First-principles data

Formula, Case, Method, Remark, Result
elementary step Ru(cyclo[CH2CHCHCHCHCH])* → Ru* + cyclo[CH2CHCHCHCHCH]* over RuAl(100) with Al termination, -, optB88-vdW//rev-vdW-DF2, this method puts whole depositions too far uphill, reaction energy with each species adsorbed separately 0.59 eV
otherwise H-covered Si(001)-2×1, "band of the bend of H bonded to two Si (the lower in wavenumber of 2 such; one mode per cell) at the reacting site after the step Cl* + H* → HCl(g) (with both atoms from the first of two neighbouring top atoms that aren't dimerised (SiH-Cl and SiH-H); each site atom also has an outer H), 2.4 nm² cell", DFT (PBEsol), "not checked against measurements; the product may have lower forms; rough, from few k-points", "absolute IR intensity A per cell (E ∥ surface, both directions summed) 68 km/mol"